DFT results

formula	symmetry	system	theory	result	lab value
Sr₃S₂F₂	I2₁3	-	r2SCAN meta-GGA	calculated minimum direct band gap 3.66 eV	-
BiRuS	P2₁/c	-	HSE06 hybrid DFT	calculated minimum direct band gap 1.04 eV; calculated SOC-corrected band gap 0.84 eV	-
YCuMg₃S₅	Cmcm	-	HSE06 hybrid DFT	calculated minimum direct band gap 2.81 eV	-
Ca₂SeS	R3m	-	HSE06 hybrid DFT	calculated minimum direct band gap 3.70 eV; calculated SOC-corrected band gap 2.70 eV	-
Cs₂SnF₄	Aea2	spin-restricted	r2SCAN meta-GGA	calculated minimum direct band gap 3.93 eV	-
YCuSe₂	P3m1	-	HSE06 hybrid DFT	calculated minimum direct band gap 2.50 eV	-
magnesium dodecaboride	Fm3̄m	-	HSE06 hybrid DFT	calculated minimum direct band gap 1.91 eV	-
KLuZrO₄	P4̄2₁m	-	HSE06 hybrid DFT	calculated minimum direct band gap 5.19 eV	-
Cu₂RhSiS₄	I4̄2m	-	HSE06 hybrid DFT	calculated minimum direct band gap 1.16 eV; density 4.36 g/cm³; energy relative to the most stable decomposition products 186 meV/atom	-
Na₂S·5H₂O	Cmcm	-	HSE06 hybrid DFT	calculated minimum direct band gap 4.64 eV	-
CsK₇Si₈	Pa3̄	-	HSE06 hybrid DFT	calculated minimum direct band gap 2.26 eV; calculated SOC-corrected band gap 2.24 eV	-
Ca₄Ni₃O₁₀	Pbca	-	HSE06 hybrid DFT	calculated minimum direct band gap 0.66 eV	-
NiSb₂₃O₃₃(OH)₃·H₂O	P1	-	HSE06 hybrid DFT	calculated minimum direct band gap 3.11 eV; calculated SOC-corrected band gap 3.02 eV	-
Rb2LiGdH6	Fm-3m	-	HSE06 hybrid DFT	calculated minimum direct band gap 3.81 eV; calculated SOC-corrected band gap 3.27 eV	-
yttrium orthoscandate	P6₃cm	-	HSE06 hybrid DFT	calculated minimum direct band gap 4.87 eV; calculated SOC-corrected band gap 4.87 eV	YScO3 (phase not stated): band gap = 5.8 eV (film, co-sputtered on Ge)
low-temperature monoclinic BaBiO3	P21/c	-	r2SCAN meta-GGA	calculated minimum direct band gap 1.29 eV	-